DFT results

GFN1-xTB (tight binding) gives CSi2N4 in P21/m, no. 11 ([010] axis strained by +2%, remaining dimensions unchanged) a computed smallest direct gap of 3.414 eV.

GGA-PBEsol gives MnAu2 in I4/mmm, no. 139 a density of 15.54 g/cm³, a mean distance to the nearest neighbour of 2.736 Å, a lattice constant a of 3.335 Å, a lattice constant c of 8.622 Å and a mean distance from the Mn site to its 10 nearest neighbours of 2.774 Å. When it is measured, the density is 15.33 g/cm³ (body-centred tetragonal, powder, Debye-Scherrer X-ray diffraction) and a = 3.37, c = 8.78 Å (MoSi2 type).

GGA-PBEsol gives orthorhombic lanthanum yttriate in Pnma, no. 62 an electron effective mass of 2.02 electron masses.

GGA-PBEsol gives Pb2InN in Cmcm a density of states within about 0.2 eV of the Fermi level of 0.433 states/eV per atom.

PET-MAD-S 1.6 (machine-learned potential) predicts that In2NP in P3m1, no. 156 (+1.5% shear deformation between [1-100] and [0001]) (remark: without LO-TO splitting) has a highest zone-center phonon of 501 cm⁻¹.

rev-vdW-DF2 gives NbWS2Te2 in P3m1, no. 156 ([11-20] axis strained by +3%, remaining dimensions unchanged) a density of states within about 0.2 eV of the Fermi level of 0.633 states/eV per atom.

GFN1-xTB (tight binding) predicts that ordered Hf0.5Ti1.5CN in Pmm2, no. 25 ([010] axis strained uniaxially by -3%) has a volume of 10 Å³ per atom.

GGA-PBEsol gives a sheet of Mo2SSe3 (-1.5% uniaxial strain along a shortest lattice vector) an energy relative to the unstrained cell of 2.796 meV/atom and a uniaxial stress, positive in tension of -1.897 N/m.